- As4 K2 Na2 Pd1 Pt1 (C2/m): hybrid DFT (HSE06) average distance from Pd to its 4 nearest neighbors 2.500 Å, average distance from Pt to its 4 nearest neighbors 2.494 Å
- O3 Pd1 Se1 (P2_1/m): r2SCAN+rVV10 average distance from Pd to its 4 nearest neighbors 2.016 Å